amorphous SiO2 terminated with free OH groups at 1.4 per nm², etch step (*O)SiF3 + HF(g) → *OH + SiF4(g) (HF breaking the last Si-O back bond, with a neighbouring group of the surface as the proton's relay; once the site has reacted with 2 HF), at the Si that starts bonded to F at 1.56, F at 1.57, F at 1.58 and O at 1.59 Å, whose 1.59 Å bond breaks, 1.45 nm² cell | r²SCAN+rVV10 (remark: one patch of a glass that a learned potential made; one site of one small amorphous model; the saddle covers only a later part of the step; the surface is metastable, as it has a lower form) | calculated electronic gap of the thin slab model at the TS geometry, counting surface states: 5.59 eV
bare β-Si3N4(0001), reaction AlMe2* → AlMe* + Me* (further dissociation; following AlMe3 → AlMe2* + Me*; the grafted Al is bonded to three N and one Si of the surface), 1.50 nm² cell | r²SCAN+rVV10 (remark: a ligand had already left the adsorbed group, unlike in the equation; the starting fragment isn't quite the equation's) | calculated electronic gap of the thin slab model with its surface states prior to the reaction step: 2.47 eV | calculated E_gap (thin slab, incl. surface states, TS): 1.93 eV | calculated gap between the highest occupied and lowest unoccupied levels of the thin slab bearing the adsorbed products (surface states included): 1.27 eV